First-principles data

Li4NiOsO6 (C2) by r2SCAN+U -> average nickel spin moment with its induced spin polarisation included 2 Bohr magnetons, average osmium spin moment with its induced spin polarisation included 2 Bohr magnetons
Ra₂Cu₃O₄Br₂ (I4/mmm) by r2SCAN+U -> modulus of the Cu atomic spin moment with SO coupling 0.62 Bohr magnetons, total spin magnetization with SOC 1.00 μB per formula unit
RaLaCo₂O₅ (C2/m) by r2SCAN+U -> heat of formation -2.32 eV atom⁻¹
Ca5Au2Cd (I4/mcm) by r2SCAN -> single-crystal elastic constant C11 54.2 GPa, single-crystal elastic constant C12 27.9 GPa, single-crystal elastic constant C13 26.6 GPa, single-crystal elastic constant C33 45.6 GPa, single-crystal elastic constant C44 19.0 GPa, single-crystal elastic constant C66 20.6 GPa
Rb₂CeSnSe₄ (P2/m), tin-119 Mössbauer spectra by r2SCAN+rVV10 -> δ(Sn) relative to CaSnO₃ or SnO₂ 3.68 mm/s, Sn quadrupole splitting -0.15 mm/s, tin electric field gradient (Vzz) 1.77 ×10²¹ V/m², EFG asymmetry parameter η at the Sn site 0.17
NbMo (Imma) by r2SCAN -> Mo–Mo nearest-neighbor distance 2.74 angstrom, closest Nb–Mo contact distance 2.77 angstrom
Hf4Ni3Ir (Pm) by r2SCAN -> plasma energy ħω_p 3.06 eV, Fermi-surface rms average of vF 3.11 ×10⁵ m/s, bulk resistivity × electron mean free path 17.5 ×10⁻¹⁶ Ω m², minimum plasma energy ħω_p 2.97 eV, largest principal plasma frequency 3.20 eV, product of resistivity and electron mean free path along the most favourable axis 16.1 ×10⁻¹⁶ Ω m²
Cs2RbCd2F7 (I4/mmm) by r2SCAN -> computed band gap 4.46 eV
TlAlGeS3 (P21/m) by HSE06 -> computed minimum vertical gap between the valence and conduction bands 1.46 eV, computed band gap in the presence of spin-orbit coupling 0.92 eV, computed smallest direct gap including spin–orbit coupling (SOC) 1.43 eV
Y₂ZnGe₃ (Pnma) by r2SCAN -> bulk resistivity times mean free path along the axis where the product is largest 80.0 ×10⁻¹⁶ Ω m²
PdPtBr₆ (P-31m) by r2SCAN+rVV10 -> hull distance 37 meV atom⁻¹, cohesive energy (E_coh) 2.74 eV atom⁻¹, density 5.73 g/cm³, formation energy with SOC -0.308 eV atom⁻¹
C₂₀H₁₆Br₂CuN₈O₈ (P-1) by HSE06 -> computed band gap 2.96 eV
Sr₂PtZn₆ (P-3m1) by r2SCAN -> plasma energy ħω_p 4.55 eV, Fermi-surface rms average of vF 6.48 ×10⁵ m/s, bulk resistivity × electron mean free path 16.4 ×10⁻¹⁶ Ω m², minimum plasma energy ħω_p 4.27 eV, largest principal plasma frequency 4.68 eV, product of resistivity and electron mean free path along the most favourable axis 15.7 ×10⁻¹⁶ Ω m²
AuCu3-type PrSn₃ by r2SCAN (remark: metallic, and in good metals electrons carry most of the heat) -> electronic heat conductivity λe at 300 K by the Wiedemann–Franz–Lorenz law 24 W m⁻¹ K⁻¹, ratio of bulk modulus to shear modulus 2.93, longitudinal acoustic velocity 3.41 km/s, vt 1.65 km/s, average sound velocity 1.86 km/s, ΘD 184 K, minimum phonon thermal conductivity 0.41 W m⁻¹ K⁻¹
Li₃Cr₂TiO₆ (P-1) by r2SCAN -> average chromium spin moment with its induced spin polarisation included 2.84 Bohr magnetons, average titanium spin moment with its induced spin polarisation included 0.79 Bohr magnetons
Ni2ZnGe2 (P-3m1) by r2SCAN (remark: metallic, and in good metals electrons carry most of the heat) -> electronic heat conductivity λe at 300 K by the Wiedemann–Franz–Lorenz law 67 W m⁻¹ K⁻¹, ratio of bulk modulus to shear modulus 2.40, longitudinal acoustic velocity 5.19 km/s, vt 2.69 km/s, average sound velocity 3.01 km/s, ΘD 374 K, minimum phonon thermal conductivity 1.0 W m⁻¹ K⁻¹
Ca₅Pd₂Au₂ (Cmce) by r2SCAN -> total DOS at the Fermi energy calculated with SOC 0.49 per eV per atom
BaPd3Zn2 (P6/mmm) by r2SCAN -> unscreened intraband plasma energy 4.96 eV, unscreened plasma energy (minimum over polarisation directions) 3.54 eV, lowest plasmon energy 7.86 eV, −Re(ε)/Im(ε) at a wavelength of 633 nm 0.04, absorptance averaged over the solar spectrum in the opaque limit 42 %, luminous transmittance T_lum for a 10 nm thin film 29 %
Y₂Ir₉B₆ (P6/mmm) by r2SCAN -> bulk resistivity times mean free path along the axis where the product is largest 21.2 ×10⁻¹⁶ Ω m²
C28H22Cl4O4 (P-1) by r2SCAN+rVV10 -> volume 9.8 Å3/atom
CaCu2Al10 (Fmmm) by r2SCAN -> bulk resistivity times mean free path along the axis where the product is largest 18.2 ×10⁻¹⁶ Ω m²
Cs2NaCeBr6 (Fm-3m) by HSE06 -> computed band gap 4.80 eV
Sc6NiSe2 (P-62m) by r2SCAN -> electronic density of states at the Fermi level N(EF) 1.02 per eV per atom
Mn₃CrP₆Te₂O₂₄ (P1) by r2SCAN+U -> shear modulus G 28.4 GPa, E-modulus 69.4 GPa, Poisson's ratio ν 0.22, density 3.73 g/cm³, bulk modulus B 41.2 GPa, universal anisotropic index 1.2